Calculated properties

compound & space group & system & method & remark & result \\
\hline
RbSc$_{5}$Te$_{2}$Se$_{6}$ & Cm & - & r2SCAN meta-GGA & - & mean atomic volume 28 A^3/atom \\
Sc$_{3}$PdNi$_{2}$ & P4/mmm & Fe$_\text{Ni}$ center, 1 out of 8 & r2SCAN-L & - & D(E) averaged from about 0.4 eV below to about 0.4 eV above E$_{F}$ 0.674 states/eV per atom \\
SrNiAl$_{2}$ (11-20) & R-3m & 10.4 Å thick film & HSE06 hybrid DFT & doubtful & D(E) averaged from about 0.2 eV below to about 0.2 eV above E$_{F}$ 0.489 states/eV per atom \\
CdZn$_{3}$S$_{2}$Se$_{2}$ (010) & Cm & 4.0 Å thick film & SOGGA & - & ionisation energy 5.9 eV \\
TaIr4Al5 & P4/mmm & In substituting for Al (site 2 of 3), 1 in 20 & HSE06 hybrid DFT & - & D(E) averaged from about 0.4 eV below to about 0.4 eV above E$_{F}$ 0.178 states/eV per atom \\
La$_{3}$PSe$_{2}$ & P-3m1 & Vac$_\text{Se}^{0}$ center, supercell size: 24 atoms, reference: pure elements & r2SCAN meta-GGA & - & defect formation enthalpy ΔH$_{f}$ 5.0 eV \\
Co3NiCu10 & C2 & - & HSE06 hybrid DFT & - & D(E) averaged from about 0.4 eV below to about 0.4 eV above E$_{F}$ 0.271 states/eV per atom; spin polarization P close to the Fermi level -14.67 %; max. atomic spin moment m$_{s}$ 1.976 μB \\
WMoSSe$_{3}$ & Pm & 2D sheet, 1L nanosheet & rev-vdW-DF2 & doubtful & conduction-band effective mass 0.50 m₀ \\
Cd4HgS4Se & P1 & As substituting for S (site 4 of 4), 1 in 16 & DFT-LDA & doubtful: it includes the strain energy of another functional's geometry & substitution energy 1.9 eV \\
ordered Mg$_{0.5}$Hg$_{0.5}$S (010) & Pna2$_{1}$ & 12.2 Å thick film & TM & - & calculated direct band gap 1.955 eV \\
CaRh$_{6}$As$_{4}$ & P-6m2 & Sn$_\text{As}$ center (9-fold site), 1 out of 12 & r2SCAN+SOC & doubtful: it includes the strain energy of another functional's geometry & substitution energy 0.5 eV \\
Hf$_{2}$ZrVSe$_{8}$ & P2/m & Va$_\text{Hf}^{0}$ center (site 2 of 2), supercell of 24 atoms & HSE06+D3(BJ) & - & total magnetization of the cell 2.693 μB; max. atomic spin moment m$_{s}$ 1.711 μB \\
Pt3Cu2In & C2/m & Ni substituting for Pt (next to 6 Cu, 2 In and 4 Pt), 1 in 18 & r2SCAN meta-GGA & - & D(E) averaged from about 0.4 eV below to about 0.4 eV above E$_{F}$ 0.401 states/eV per atom \\
PtPdAgGa & P4mm & - & HSE06 hybrid DFT & - & bulk modulus 149 GPa \\
Ca$_{2}$MnBr$_{6}$ & C2/m & 2D sheet, 1L nanosheet & SCAN & - & conduction-band effective mass 1.49 m₀ \\
Pt$_{2}$NiCuAl$_{6}$ & P3m1 & Vac$_\text{Al}^{0}$ center (next to 3 Ni and 3 Pt), supercell size: 30 atoms, reference: pure elements & r2SCAN meta-GGA & doubtful & defect formation enthalpy ΔH$_{f}$ 2.7 eV \\